First-principles data

Ru₂ScSi (Fm3̄m, cubic); r²SCAN; bulk modulus B0 212 GPa